Computed values

Ti(NMe2)4 adsorbed on Si(111), with one CH3 on each top Si atom, not dissociated, surface concentration 0.87E14 cm-2 | r²SCAN+rVV10 | shortest nonbonded H···H distance between adsorbate and surface: 2.26 Å | largest change in d(Ti–N) from the free to the adsorbed molecule: -0.014 Å
CO adsorbed on bare Ni(111), coverage 1.20 per nm², intact | r²SCAN+rVV10 | shortest interfacial C-Ni bond, adsorbate C to substrate Ni: 1.93 Å | largest change in d(C–O) from the free to the adsorbed molecule: 0.051 Å
Ga-doped zinc-blende Al0.75Sc0.25N (50% of cations replaced), relaxed lattice parameters and positions (zero stress), one Ga24Sc12Al12N48 SQS, no configurational averaging | LDA | unit-cell edge length a: 4.515 Å
transition state of the gas-phase reaction CH3C(O)OH + Si(NH2)4 → NH3 + Si(NH2)3(OC(O)(CH3)), singlet path; second reactant: a molecular model of an amino group; surface modeled: silicon nitride | ωB97X-D3(BJ) | modulus of the imaginary frequency ω‡: 116 cm-1 | net charge of the first reactant fragment from Hirshfeld population analysis: -0.26 e
Si dangling bond back-bonded to three Si atoms near the HfO2/Si(001) interface, 0.7 Å into the Si from interface 2, the lower (001) face of Si against HfO2, total charge +1, reaction: Si-H → bare Si + H in a nearby bond | HSE06 + transition-state theory with a kT/h prefactor (remark: one path at one site in one model; a carrier stays in the bands, so the reacting atoms have another charge; this method missed its lab check) | log10(k_forward [s⁻¹]), ZPE included, at 125 °C: -11.0 | log10(k_forward [s⁻¹]), ZPE included, at 400 °C: -1.0
zinc-blende BP in F-43m, Ga on B's site, neutral, 1e20 defects/cm³ | PBEsol (partly with r²SCAN force constants) + T-matrix and Boltzmann transport (remark: the same calculation in r2SCAN missed its lab check) | average defect scattering rate of 1.5 THz phonons from the force-constant difference alone: 0.022 ns⁻¹ | average defect scattering rate of 2 THz phonons from the force-constant difference alone: 0.069 ns⁻¹ | average defect scattering rate of 3 THz phonons from the force-constant difference alone: 0.38 ns⁻¹ | average defect scattering rate of 4 THz phonons from the force-constant difference alone: 1.5 ns⁻¹ | average defect scattering rate of 6 THz phonons from the force-constant difference alone: 29 ns⁻¹ | average defect scattering rate of 8 THz phonons from the force-constant difference alone: 94 ns⁻¹
gaseous CF3, name: trifluoromethyl radical | binary-encounter-Bethe (BEB) theory on Hartree-Fock orbitals with an ωB97M-V threshold (remark: not checked against measurements) | total electron ionization cross section at 100 eV: 4.27 Å² | total electron ionization cross section at 200 eV: 4.08 Å² | total electron ionization cross section at 500 eV: 2.78 Å² | total electron ionization cross section at 1000 eV: 1.80 Å²
amorphous InGaZnO_x (In/Ga/Zn molar ratio 2/2/1), O atom (bonded to 3 In and 1 Zn at 1.93 to 2.27 Å), defect-free, melt-quenched sample 3 | r²SCAN with semicore states (remark: such values missed their lab check; a learned potential made the glass) | ¹⁷O NMR quadrupolar coupling parameter C_Q: 1.45 MHz
(10-10)-oriented β-Si3N4 with surface concentrations of 4.5 × 10¹⁴ NH2/cm² and 4.5 × 10¹⁴ NH/cm², surface Si atom (bonded to 4 N; 1.7 Å below the surface's top heavy atom; one of 6 alike) | r²SCAN+rVV10 | minimum bond distance r_min(Si–N): 1.73 Å | longest Si–N bond length: 1.74 Å
Mo(110), with half a layer of O in threefold hollows (2×1), surface Mo atom (bonded to 2 O and 10 Mo, and to Cl of the adsorbate; 1.1 Å below the adsorbate-free surface's top heavy atom) beside reacted SiH2Cl2 (split into ClH2Si (on O) and Cl (on Mo)), coverage 0.89 per nm² | PBEsol ΔSCF on r²SCAN+rVV10 geometries (remark: its lab check passed, but had no case like this; other products may be lower) | binding energy of the Mo 3d5/2 photoemission line (zero at the Fermi level, calibrated using one measured line): 228.27 eV | Mo 3d5/2 CLS relative to the substrate component: 0.38 eV
[TiO(H2O)5]²⁺ + C2H5NO2 ⇌ [TiO(C2H5NO2)(H2O)4]²⁺ + H2O in water, ligand, in any protonation state: glycinate | ωB97M-V/C-PCM//B3LYP-D4 with no outer waters (remark: not checked against measurements, and ωB97M-V/SMD's mean absolute error on binding constants is 8.1 log units) | log K at 25 °C: 8.1
Nb(N(CH3)2)5/purge/SiH2I2/purge thermal ALD process for NbSi2 on NbSi2(10-12) (Si termination), doses: 10 Pa for 2 s then 100 Pa for 10 s, with 5 s purges | a mean-field microkinetic model on optB88-vdW//rev-vdW-DF2 (worse than guessing on published processes) (remark: this model missed its lab check; growth from the precursor alone may be false; the model has no sink for the precursor's carbon, so any that stays limits growth; some by-products' volatility is assumed; saturation is unsure, as dense layers rebuild the surface; no growth of NbSi2, with solid Si3N4 favoured; that may be false, as this functional puts deposition too far uphill) | net growth per cycle (GPC) of Nb at 300 °C: 0.12 atoms/nm² | net growth per cycle (GPC) of Si at 300 °C: 0.25 atoms/nm²
amorphous InGaZnO_x (In/Ga/Zn molar ratio 1/3/2), O atom (bonded to 2 Ga and 1 Zn; 3.25 Å from the defect) at interstitial H (charge -1; as a hydroxyl; nearest metals Ga at 2.4 Å, Ga at 2.5 Å, Zn at 2.6 Å, Zn at 2.7 Å and In at 2.8 Å) | LAK on r²SCAN geometries (remark: such values missed their lab check; a learned potential made the glass; metals trap two of the electrons, and in HSE06 such forms are almost never as stable as charge +1) | ¹⁷O NMR quadrupolar coupling parameter C_Q: 5.06 MHz
Ru2Si in No. 62, Ru-site vacancy | r2SCAN (remark: not checked against measurements) | activation volume of migration along the c axis: 3.5 Å^3 | Vineyard attempt frequency along c: 3.2 THz | absolute value of the imaginary vibrational frequency at the transition state for the jump along the c axis: 3.7 THz
RhCl on Si-terminated RhSi(011) in the MnP structure, indexed with b < a < c | optB88-vdW//rev-vdW-DF2 (remark: the same calculation in rev-vdW-DF2 missed its lab check; some starts fell apart, so it may be short-lived) | formation energy E_f with respect to solid rhodium and gaseous HCl and H2: -0.81 eV
gaseous GaF2Cl | RPBE//r²SCAN+rVV10 (remark: only r2SCAN+rVV10 has a lab check's verdict) | energy of dimerization per dimer, negative for a bound dimer: -1.11 eV